Computed values

## Hf2C (Fd-3m, cubic)
r2SCAN results
volume: 16.5 Å³ per atom